Calculated properties

## FeCoF6 (R-3)
DFT (r2SCAN) results
net magnetization: 0.1 μB/atom

## MnBiAsO5 (P-1)
DFT (PBEsol) results
net magnetization: 0.0 μB/atom